DFT results

LDA predicts that InGaPAs (Pmm2) has a volume of 23 Å3/atom.